MgZr3Ir2NiAl2 (space group Amm2, #38) / GGA-PBEsol / formation energy -0.71 eV per atom
BaCaAg2TeSF2 (space group Imm2, #44) / HSE / formation energy -2.08 eV per atom
CaF2 (space group Fm-3m, #225), Pb(Ca), 1 out of 16 / HSE / substitution energy E_sub 5.30 eV
Sc3RuGa2Al3 (space group P-62m) / HSE (remark: doubtful: it includes the strain energy of another functional's geometry) / formation energy -0.76 eV per atom